DFT results

When a substitutional Ti impurity at the Zr site in monoclinic ZrO2 (charge +2, spin 1, about C1 symmetry, nucleus: Zr with 7 O at 2.02 to 2.33 Å, 2.33 Å from the atom with the most spin) is calculated with HSE06 (remark: hardly checked against measurements for such a metal; a lower, rearranged state exists; the isotropic part is numerically unsure by about 3 MHz; the isotropic part lacks core polarization), the isotropic ⁹¹Zr hyperfine coupling a is 8.61 MHz.
We ran HSE06 on a substitutional F impurity at the O site in ZrHfO4 (Pc, monoclinic) (polar orthorhombic phase, Hf and Zr in alternate (001) planes, charge 0, spin 1/2, on the O site with 1 Hf and 2 Zr at a mean 2.11 Å, about C1 symmetry, nucleus: Zr with 6 O at 2.11 to 2.39 Å and 1 F at 2.20 Å, with the most spin) (remark: hardly checked against measurements for such a metal; much of the isotropic part may be the PAW potential's error; the isotropic part is numerically unsure by about 3 MHz; the orbital term is left out, and may be large; the isotropic part lacks core polarization) and found that its isotropic ⁹¹Zr hyperfine coupling a is 88.7 MHz.
When a Zr vacancy defect in zircon-type ZrSiO4 (charge -3, spin 1/2, about Cs symmetry, nucleus: Zr with 8 O at 2.10 to 2.31 Å, 4.22 Å from the atom with the most spin) is calculated with r2SCAN on HSE06 geometries (remark: this charge is never the stable one; the state is in doubt; the isotropic part is numerically unsure by about 3 MHz; the isotropic part lacks core polarization; in a test radical the isotropic part was over 25% off the all-electron value), the isotropic ⁹¹Zr hyperfine coupling a is 0.81 MHz.
When the complex formed by a substitutional Zr impurity at the Si site and an O vacancy defect in low quartz (SiO2) (charge +1, spin 1/2, about C1 symmetry, nucleus: Zr with 3 O at 1.89 Å, part of the defect, 3.03 Å from the atom with the most spin) is calculated with PBEsol on HSE06 geometries (remark: this charge is never the stable one; the isotropic part is numerically unsure by about 3 MHz; the isotropic part lacks core polarization), the isotropic ⁹¹Zr hyperfine coupling a is -263 MHz.